compound & space group & system & method & remark & calculated bandgap energy [eV] \\
\hline
triclinic ordered Sn$_{0.5}$Si$_{0.5}$SSe & #1 & - & DFT-LDA & doubtful: the gap is so narrow that the bands may be crossed or inverted & 0.0 \\
orthorhombic Pt$_{2}$Cu (100) surface & #63 & t$_{film}$ = 5.6 Å & GGA-PBEsol & - & 0.0 \\
orthorhombic La$_{3}$NiSi$_{3}$ (010) surface & #44 & t$_{film}$ = 10.8 Å & EV93 & - & 0.0 \\
La$_{3}$In$_{2}$Ge & - & slab model of the (10$\bar{1}$0) surface, ~9 Å thick, indexed on the ordered crystal's axes, outermost In replaced by Mg & HSE & doubtful: the run may have ended in a false, metastable or unconverged electronic or spin state & 0.0 \\